DFT results

CdSiAsP in Cc was studied in HSE06 hybrid DFT, where its calculated lowest direct bandgap equals 1.79 eV.
tetragonal Zn2Y5Sb in I4/mcm was studied in r2SCAN, for the best-conducting or the mean polarisation (remark: above a zero of ε1 at 0.20 eV that is too damped to count), where its lowest plasmon energy for the most conductive or the average polarisation equals 13.29 eV.
hexagonal NiSc6Te2 in P-62m was studied in r2SCAN meta-GGA, where its mean atomic volume equals 21.7 A^3/atom.
The (11-23) surface plane of rhombohedral Zr3N2 in R-3c was studied in r2SCAN meta-GGA, where its surface energy per unit area equals 1.95 J/m^2.
Within r2SCAN meta-GGA, the (21-30) surface plane of hexagonal Ti6CSe2 in P-62m is found to have a surface energy per unit area of 1.22 J/m^2.
tetragonal CdAg2O4 in I41/amd was studied in evGW0 from r2SCAN, where its evGW0 direct band gap equals 2.43 eV.
La3AlO6 in Cmc21 was studied in r2SCAN meta-GGA, where its calculated density equals 5.76 g/cm3, its energy relative to competing phases equals 23 meV per atom and its cohesion energy equals 6.87 eV per atom.
Within phonons at Γ and the response to a field (r2SCAN+rVV10), rhombohedral aluminum carbide in R-3m is found to have a static permittivity entered in the AMSET transport calculation of 15.8 and an effective phonon energy for polar optical scattering of 79 meV.
Within HSE06 hybrid DFT, Cd3CrO6 in P-1 is found to have a calculated electronic band gap of 2.83 eV.
Within r2SCAN meta-GGA, rutile GeO2 in P42/mnm (gap: HSE06, wavelength: 589, thickness: 500) is found to have a calculated Kane energy parameter of the lowest vertical band-to-band transition of 0.00 eV.
Within r2SCAN meta-GGA, the (101) surface of LaInO in P4/nmm is found to have a surface energy per unit area of 0.58 J/m^2.
Within r2SCAN meta-GGA, trigonal GaFe8Hf3 in P3m1 is found to have a modulus of rigidity (G) of 77 GPa and a Young modulus of 197 GPa.
monoclinic Fe2Ca11N10 in Cm was studied in r2SCAN meta-GGA (remark: without LO-TO splitting), where its highest optical phonon frequency at Γ equals 821 cm^-1.
K2AgTaTe4 in Fddd was studied in r2SCAN+rVV10, where its modulus of rigidity (G) equals 6 GPa and its Young modulus equals 15 GPa.
monoclinic MoSc3N4 in P2/c was studied in Boltzmann equation in the hybrid HSE06 (remark: without scattering by spins), where its lattice thermal conductivity anisotropy ratio κ_max/κ_min at 300 K (BTE, HSE06) equals 1.61, its lowest principal lattice thermal conductivity (LTC) at 300 K from an HSE06 phonon BTE calculation equals 7.94 W/m·K and its average lattice thermal conductivity at 300 K from the Boltzmann transport equation (HSE06) equals 10.49 W/m·K.
Within r2SCAN meta-GGA, orthorhombic Ca2BiO6As in Cmc21 is found to have a calculated density of 5.20 g/cm3, an energy relative to competing phases of -28 meV per atom and a cohesion energy of 4.94 eV per atom.